Computed values

formula	space group	case	method	result
CdInAsS	R3m	-	r2SCAN+rVV10	net magnetic moment μ 0.00 Bohr magnetons per atom
Rb2HgAsI6	Fm-3m	(211)-oriented surface	r2SCAN+rVV10	surface energy γ 0.22 J m⁻²
Ra2Al	C2/m	-	optB86b-vdW	formation energy per atom -0.03 eV/atom
Sr2CoO3	Immm	-	r2SCAN, with independent particles	thin-film extinction coefficient (k) at λ = 248 nm 0.66; film n at 248 nm 1.96